Calculated properties

| crystal | space group | system | theory | remark | result | expt. |
|---|---|---|---|---|---|---|
| Mg3ZnO4 | R-3m | F_O defect (next to 3 Mg and 3 Zn), 1 in 16 | DFT-PBEsol | - | theoretical largest gap near EF 2.646 eV; theoretical gap between the highest occupied and lowest unoccupied levels 0.000 eV | - |
| WMoGeSi3 | Amm2 | Vac_W^0 defect, 36-atom cell | DFT-PBE | - | avg. 1NN radial relaxation around the defect (+ outward, − inward) -0.051 Å; maximum atomic displacement in the host lattice 0.168 Å | - |
| In3GaP4 | P1 | neutral In vacancy (site 2 of 3), 32-atom cell | DFT-PBEsol | - | avg. 1NN radial relaxation around the defect (+ outward, − inward) -0.333 Å; maximum atomic displacement in the host lattice 0.437 Å | - |
| In5B2AlP8 | Pm | - | PET-OMAD-S (machine-learned potential) | - | B0 77 GPa | - |
| MgCuO2 | Amm2 | - | DFT-PBEsol | - | mean density of states in a window of roughly ±0.4 eV centred on EF 0.376 states/eV per atom | - |
| Bi4TeSe2 | C2/m | - | PBE+D3(BJ) | - | V/N 31.1 Å³ per atom | - |
| SiC (silicon carbide) | R3m | under -1% of biaxial strain in the (111) plane | MS2 | - | theoretical largest gap near EF 1.620 eV; theoretical gap between the highest occupied and lowest unoccupied levels 1.620 eV | unstrained SiC (4H, P63mc): band gap 3.23 eV (approximate) |
| Sr2ZnWO6 | P21/c | (010) surface, 11.2 Å film | DFT-PBEsol | - | surface energy σ 1.23 J m-2 | - |
| SnGe5 | P3m1 | Mn substituting for Sn, 1 in 4 | DFT (LDA) | doubtful | mean density of states in a window of roughly ±0.4 eV centred on EF 0.207 states/eV per atom; spin polarization near the Fermi level 8.38 % | - |
| Hf2CN | R-3m | neutral C-on-N antisite, 28-atom cell | DFT-PBEsol | - | mean density of states in a window of roughly ±0.4 eV centred on EF 0.215 states/eV per atom | - |
| Ge3Si | P-1 | Vac_Ge^0 defect (next to 3 Ge and 1 Si), 32-atom cell | DFT-PBEsol | - | theoretical gap between the highest occupied and lowest unoccupied levels 0.000 eV | - |
| CsBe2BO3F2 | R32 | Cs_i^0 defect, 36-atom cell | DFT-PBEsol | - | maximum atomic displacement in the host lattice 0.609 Å | - |